{"formula": "the reaction MoOCl4(g) + 4/3 Al(CH3)3(g) → Mo(s) + 4/3 AlCl3(g) + CO(g) + 3/2 H2(g) + 3 CH3(g)", "xc": "r2SCAN+rVV10//rev-vdW-DF2", "remark": "this method missed its lab check, putting depositions too far uphill", "electronic reaction energy [eV]": 3.72, "reaction free energy with each gas at 1 bar (200 °C) [eV]": 0.38, "reaction free energy with each gas at 1 bar (300 °C) [eV]": -0.20, "reaction free energy with each gas at 1 bar (400 °C) [eV]": -0.78}
{"formula": "Mn_4 cluster on α-cristobalite SiO2(101) (2.4 OSiMe3/nm², 2.4 OH/nm²)", "case": "prior to any reaction with the substrate", "xc": "HSE06+D3(BJ)//r2SCAN+rVV10", "remark": "the same calculation in r2SCAN+rVV10 missed its lab check; may include a change of the surface itself; an atom lies within the surface; rests on an intact structure that is metastable against reacting with the surface; the flat form may be barely stable, or a saddle; its magnetic state differs between methods; the flat form isn't level", "energy of the heaped or upright form less the flat-lying form [eV]": -1.47}
{"formula": "monoclinic ZrO2", "case": "Y substitutional on Zr paired with a Hf substitutional on Zr, in the q = -1 charge state", "xc": "r²SCAN", "remark": "such values missed their lab check", "initial-state O 1s binding-energy shift from the perfect crystal (one atom 3.0 Å from the defect's centre, the lower in value of 2 sorts there) [eV]": -0.37, "initial-state O 1s binding-energy shift from the perfect crystal (one atom 3.0 Å from the defect's centre, the higher in value of 2 sorts there) [eV]": -0.18, "initial-state O 1s binding-energy shift from the perfect crystal (one atom 3.3 Å from the defect's centre) [eV]": -0.53, "initial-state O 1s binding-energy shift from the perfect crystal (one atom 3.9 Å from the defect's centre) [eV]": -0.20, "initial-state O 1s binding-energy shift from the perfect crystal (mean over 2 atoms 4.0 Å from the defect's centre, the lower in value of 2 sorts there) [eV]": -0.40, "initial-state O 1s binding-energy shift from the perfect crystal (one atom 4.0 Å from the defect's centre, the higher in value of 2 sorts there) [eV]": -0.14}
{"formula": "Si", "case": "Te substitutional paired with a C substitutional, spin-1/2 defect with charge +1 in a roughly C_3v configuration", "xc": "HSE06", "remark": "sensitive to the k-mesh", "net spin on all the C atoms [electrons]": 0.60, "net spin on all the Si atoms [electrons]": 0.34, "net spin on all the Te atoms [electrons]": 0.06}